Calculated properties

When a free-standing (110) film of 8 cation layers cut from polar orthorhombic (Pca21) HfO2 (polar axis c, with 1 × (O replaced by 2 F) on each face per 36 Å² cell) is calculated with r²SCAN+rVV10 (remark: not checked against measurements), the CN_eff (cation layer 1 from the surface, two-face average) is 5.8, the CN_eff (cation layer 2 from the surface, two-face average) is 6.6, the CN_eff (cation layer 3 from the surface, two-face average) is 6.8 and the CN_eff (cation layer 4 from the surface, two-face average) is 6.8.